First-principles data

Formula  System  Theory  Remark  Ga 2p3/2 XPS peak position on a binding-energy scale zeroed at the adsorbate-free surface's vacuum level and calibrated with one measured line [eV]
InGaZnO4 (amorphous, bare surface)  Ga atom (bonded to 3 C, and to O of the surface) of intact adsorbed GaMe3, coverage 0.86 × 10¹⁴ cm⁻²  HSE06 ΔSCF on r2SCAN+rVV10 geometries  its lab check passed, but had no case like this; one small patch, and a learned potential made the glass; its calibration, in a metal, may not carry over; at best metastable, as a reacted form is lower  1122.21